In$_{4}$N$_{2}$S$_{2}$Se in C2/m by PET-OMat-S (machine-learned potential) (remark: without LO-TO splitting) -> highest zone-center phonon 621 cm-1
Cu$_{3}$AgCl$_{4}$ in I$\bar{4}$2m by HISS (remark: without LO-TO splitting) -> highest zone-center phonon 231 cm-1
BaAg$_{2}$MoS$_{4}$ in I222 by PBEsol (remark: not the ground state; without LO-TO splitting) -> highest zone-center phonon 386 cm-1
MoAl2 in Cmmm by HSE06 (remark: without LO-TO splitting) -> highest zone-center phonon 424 cm-1
ZrN in P$\bar{6}$2m by PBEsol (remark: without LO-TO splitting) -> highest zone-center phonon 676 cm-1
In$_{4}$Ga$_{3}$AlSb$_{8}$ in P$\bar{4}$m2 by r2SCAN (remark: without LO-TO splitting) -> highest zone-center phonon 318 cm-1
BaCdIn$_{3}$ in I$\bar{4}$m2, ε_[100] = +1%, uniaxial by r2SCAN (remark: without LO-TO splitting) -> highest zone-center phonon 156 cm-1
MoPt2-type WPt$_{2}$, (001) biaxial strain, ε$_{∥}$ = +3%, ε$_{⊥}$ = 0 by HSE06 (remark: without LO-TO splitting) -> highest zone-center phonon 181 cm-1
LuScV$_{2}$O$_{8}$ in I$\bar{4}$m2 by HISS (remark: without LO-TO splitting) -> highest zone-center phonon 997 cm-1
Ti2TaAl9 in Fmmm by PET-OMat-S (machine-learned potential) (remark: without LO-TO splitting) -> highest zone-center phonon 367 cm-1
Sr2P2O7 in C2/m by MACE-MPA-0 (machine-learned potential) (remark: without LO-TO splitting) -> highest zone-center phonon 1038 cm-1
Ge$_{4}$AsP$_{3}$ in I4mm, at a pressure of 6 GPa by r2SCAN (remark: without LO-TO splitting) -> highest zone-center phonon 352 cm-1
NaAgGa2S4 in I-42m by PBEsol (remark: without LO-TO splitting) -> highest zone-center phonon 354 cm-1
GaAl$_{3}$P$_{2}$Sb$_{2}$ in R3m by r2SCAN (remark: doubtful: differences from other cells or methods may come from unequal k-meshes, smearings or other settings; without LO-TO splitting) -> highest zone-center phonon 436 cm-1
Ag$_{2}$Cu$_{2}$TiSe$_{4}$ in I$\bar{4}$2m by PBEsol (remark: without LO-TO splitting) -> highest zone-center phonon 326 cm-1
KBa$_{2}$ReO$_{6}$ in Fm$\bar{3}$m by vdW-DF-cx (remark: without LO-TO splitting) -> highest zone-center phonon 850 cm-1
NaIF$_{6}$ in R$\bar{3}$ by HSE06 (remark: doubtful: it relaxed to a cell whose proportions differ from the given one's by over 8%; without LO-TO splitting) -> highest zone-center phonon 609 cm-1
Rh2PtNiAl4 in R-3m by PET-OMat-S (machine-learned potential) (remark: without LO-TO splitting) -> highest zone-center phonon 323 cm-1
SrMg$_{2}$InSn in I4mm, [110]–[001] shear strain: +5.4% by PET-OMAD-S (machine-learned potential) (remark: without LO-TO splitting) -> highest zone-center phonon 233 cm-1
Ga$_{2}$AlAs$_{3}$ in C222$_{1}$ by r2SCAN (remark: without LO-TO splitting) -> highest zone-center phonon 368 cm-1
Hf$_{2}$Zr$_{3}$In in P4/mmm by PET-OMat-S (machine-learned potential) (remark: without LO-TO splitting) -> highest zone-center phonon 163 cm-1
ZrTiZn in I4mm by PET-OMat-S (machine-learned potential) (remark: without LO-TO splitting) -> highest zone-center phonon 241 cm-1
L10 NiPt by PET-OMat-S (machine-learned potential) (remark: without LO-TO splitting) -> highest zone-center phonon 235 cm-1
YAgSn$_{2}$S$_{4}$ in P2/m, ε_[001] = -1%, uniaxial by r2SCAN (remark: without LO-TO splitting) -> highest zone-center phonon 281 cm-1
α-SnS in Pnma, +3% biaxial strain in the (001) plane, other dimensions held by HSE06 (remark: without LO-TO splitting) -> highest zone-center phonon 304 cm-1
KCl$_{2}$F in P4/mmm by r2SCAN (remark: without LO-TO splitting) -> highest zone-center phonon 457 cm-1
Mg$_{4}$Bi$_{6}$O$_{13}$ in Amm2 by PBEsol (remark: without LO-TO splitting) -> highest zone-center phonon 664 cm-1
rutile VO$_{2}$, ε_[110] = +2%, uniaxial by r2SCAN (remark: without LO-TO splitting) -> highest zone-center phonon 624 cm-1 [measured: unstrained VO2 (low-temperature phase, P21/c): highest zone-centre phonon 710 cm⁻¹ (infrared-active, E perpendicular to a_m, infrared spectroscopy)]
Cs$_{2}$LiAlCl$_{6}$ in Fm$\bar{3}$m, +1.5% isotropic strain within the (111) plane by r2SCAN (remark: without LO-TO splitting) -> highest zone-center phonon 325 cm-1
Sc$_{4}$Au$_{3}$In in R$\bar{3}$m, -1% isotropic strain within the (10$\bar{1}$0) plane by r2SCAN (remark: without LO-TO splitting) -> highest zone-center phonon 222 cm-1
Pt5Ga in Cmmm by HSE12s (remark: without LO-TO splitting) -> highest zone-center phonon 197 cm-1
Hg$_{2}$STe in R3m by MACE-MPA-0 (machine-learned potential) (remark: without LO-TO splitting) -> highest zone-center phonon 240 cm-1